Simulation summary

According to SevenNet-0 (machine-learned potential), AgAu2Sn (F-43m) has a volume of 19.8 Å³/atom.
According to DFT (PBE), N2 Sc1 Y1 (P4/mmm, No. 123) has a volume of 13.2 Å³/atom.